tetragonal CdPtW in P4/nmm, -3% biaxial strain in the (001) plane | LAK | density of states within about 0.2 eV of the Fermi level 0.371 states/eV per atom